## ordered Cs₁.₅Rb₁.₅AuGe₄ (space group #25)
GGA-PBEsol results
energy of mixing from Rb3AuGe4 and Cs3AuGe4 in the Pmmn structure: 4.399 meV/atom

## ordered Cs₀.₅Rb₂.₅AuGe₄ (space group #25)
r²SCAN results
remark: doubtful: it includes the strain energy of another functional's geometry
energy of mixing from Rb3AuGe4 and Cs3AuGe4 in the Pmmn structure: -0.454 meV/atom